## monoclinic ZrO2, osmium substituting for zirconium (OsZr), spin-polarized, total moment 2 μB at charge state +2 and 3 μB at charge state +1
HISS results
offset ΔQ of the potential energy curve minima for charge states +2 and +1: 4.84 amu^½ Å
maximum atomic displacement between charge states +2 and +1: 0.53 Å

## bare RuAl(110), Al atom (bonded to O and 2 C, and to 2 Ru of the surface) of intact adsorbed AlMe2(OiPr), coverage 1.00 per nm²
r²SCAN ΔSCF on r²SCAN+rVV10 geometries results
remark: not checked against measurements; at best metastable, as a reacted form is lower
core-level Al 2p3/2 binding-energy shift (relative to Al bonded to O and 2 C in gaseous AlMe2(OiPr), after adding the adsorbate-free surface's work function): -1.98 eV
initial-state part of the Al 2p3/2 shift (relative to Al bonded to O and 2 C in gaseous AlMe2(OiPr), after adding the adsorbate-free surface's work function): 0.88 eV
final-state (screening) part of the Al 2p3/2 shift (relative to Al bonded to O and 2 C in gaseous AlMe2(OiPr), after adding the adsorbate-free surface's work function): -2.86 eV

## gas-phase reaction PEt3 → PEt2 + Et
ωB97M-V//PBE0-D3(BJ) results
BDE at 298 K: 300.2 kJ mol⁻¹
ΔG (298 K, 1 bar): 241 kJ mol⁻¹
ΔG (500 K, 1 bar): 201 kJ mol⁻¹
ΔG (700 K, 1 bar): 161 kJ mol⁻¹

## low-density amorphous InGaZnO4 (5.24 g/cm³), Ga atom (bonded to 4 O; 3.82 Å from the defect) at interstitial H (charge +1; as a hydroxyl; nearest metals Ga at 2.4 Å, In at 2.6 Å, Zn at 3.2 Å, Zn at 3.4 Å and Ga at 3.8 Å)
HSE06 on r²SCAN geometries results
remark: such values missed their lab check; a learned potential made the glass; the structure isn't a minimum in HSE06
⁷¹Ga QCC (C_Q): 14.6 MHz

## amorphous InZnO_x (In/Zn = 1/5), In atom (neighbours O at 2.12, 2.17, 2.20 and 2.33 Å; H at 1.73 Å; nearest metal Zn at 3.02 Å; 1.73 Å from the defect) at an O vacancy holding one H (charge -1; as H on metal; the missing O was bonded to 3 In; nearest metals In at 2.1 Å, In at 2.1 Å, In at 2.3 Å, In at 3.5 Å and Zn at 3.5 Å)
r²SCAN results
remark: not checked against measurements; a learned potential made the glass; it may ionize in a larger cell; metals trap two of the electrons, and in HSE06 such forms are almost never as stable as charge +1; without the cell's charged background, about 0.2 eV higher per unit of positive charge; with the core hole its sign may differ
initial-state ΔBE(In 1s) vs. the In mean in the defect-free film: 0.19 eV
In 1s BE shift (initial state only, same atom, defective minus pristine): -0.14 eV

## gaseous Rh(EtCp), name: (ethylcyclopentadienyl)rhodium
ωB97X-D3(BJ) results
net atomic charge of rhodium in the Hirshfeld scheme: 0.23 e
EtCp ligand charge (Hirshfeld): -0.23 e
Hirshfeld atomic spin population of rhodium: 1.58
Hirshfeld spin population on the ethylcyclopentadienyl ligand: 0.42

## surface-hydroxylated bixbyite-structured Y2O3(111) bearing 3.1 bridge-bonded OH per nm², surface Y atom (bonded to 5 O, and to O of the adsorbate; 1.3 Å below the adsorbate-free surface's top heavy atom; one of 2 alike) beside the adsorbed product of the step O-H* + MoO2Cl2 → O-MoO2Cl* + HCl, surface concentration Γ = 0.52 nm⁻²
r²SCAN ΔSCF on r²SCAN+rVV10 geometries results
remark: its lab check passed, but had no case like this; its calibration, in a metal, may not carry over; the product may have lower forms; less sure for a transition metal in a compound
BE(Y 3d5/2) relative to E_vac of the surface prior to adsorption (single-line experimental calibration): 160.11 eV

## polar orthorhombic ZrO2 (space group 29) with cation-site La at 6.25% and compensating O vacancies on 1.56% of the O sublattice, (001) thin film under +2% epitaxial strain, equal biaxial, one Zr30La2O63 SQS supercell, single-domain, Cartesian 1 along the longest lattice vector of the polar cell, 3 along +P with fluorite as the zero of polarization
GGA-PBEsol results
remark: not checked against measurements
elastic tensor component C44: 72 GPa
elastic tensor component C55: 52 GPa
elastic tensor component C66: 81 GPa